First-principles data

- Sc₄Al₃N₇ (#71), +1.2% biaxial strain in the (001) plane: PBEsol volume 10.2 Å³/atom
- SrAl₂TiO₆ (#44): PBE volume 10.5 Å³/atom